Simulation summary

Calculations on tetragonal SiGe₄C (I-4m2, No. 119) (at 3 GPa) with r2SCAN yield a density of states within about 0.2 eV of the Fermi energy of 0.034 states/eV per atom.

Calculations on orthorhombic CsH₂I (Pmmn, No. 59) with HISS yield a theoretical minimum vertical band gap of 5.851 eV.

With PBEsol, we obtain for Ru3As10P2 (P-1) a formation energy of -0.22 eV atom⁻¹.

Calculations on triclinic BaCu₂TiS₃Se (P1, No. 1) with LAK yield a theoretical band gap of 1.16 eV.